Calculations on the band of the bend of OH bonded to Si (mixed with the Si-O stretch of OH bonded to Si; one mode per cell) at the reacting site before the step O-Hf(OMe)3* + H2S → O-Hf(OMe)2(SH)* + MeOH (earlier: Hf(OMe)4 monomer binds at O-H and loses OMe as MeOH) on α-cristobalite SiO2(101) with a single-silanol density of 4.9 nm⁻² (supercell cross-section 1.6 nm²) with GGA-PBEsol (remark: such values missed their lab check in r2SCAN+rVV10) yield a harmonic normal-mode frequency of 883 cm⁻¹.
With RPBE at r2SCAN's lattice, we obtain for Hf incorporated on the Al sublattice adjacent to the H interstitial (Hf_{Al}–H_{i}) in rhombohedral LaAlO3 [R-3c, no. 167] (charge +1, C1 symmetry, local vibrational mode: the highest of 4, an asymmetric La-H-La stretch) (remark: may depend on the cell's size and k-points) a mode frequency (harmonic) of 1135 cm⁻¹.